Simulation summary

At the HSE06 hybrid DFT level, Cu2SbPS6 (Cm) shows an E$_{f}$ of -0.2 eV/atom.
According to MS1, La$_{4}$Co$_{2}$ZnCd$_{2}$ (Pm) (remark: doubtful: it includes the strain energy of another functional's geometry) has an E$_{f}$ of -0.2 eV/atom.
According to DFT (PBEsol), ordered AgZnIn$_{0.25}$Ga$_{0.75}$ (P3m1) has an E$_{f}$ of 0.0 eV/atom.
At the r2SCAN meta-GGA level, ordered Cs$_{1.5}$Rb$_{0.5}$PdH$_{4}$ (P$\bar{4}$) shows an E$_{f}$ of -0.4 eV/atom.
At the DFT (PBEsol) level, Nb$_{2}$IrPdSi$_{2}$ (Pmc2$_{1}$) shows an E$_{f}$ of -0.8 eV/atom.
According to r2SCAN meta-GGA, Cd5HgTe6 (P31m) has an E$_{f}$ of -0.5 eV/atom.
According to PET-OMat-S (machine-learned potential), Zn4Sn4PNAs6 (P1) has an E$_{f}$ of -0.1 eV/atom.
At the DFT-LDA level, FeRhSe$_{2}$ (P$\bar{4}$m2) (remark: doubtful: it includes the strain energy of another functional's geometry) shows an E$_{f}$ of -0.2 eV/atom.